Calculated properties

We ran HSE06 hybrid DFT on a neutral Te-on-Se antisite (site 2 of 2) in Cd4SSe2Te [Pma2] (32-atom cell, from the pure elements) and found that its formation energy is 0.41 eV.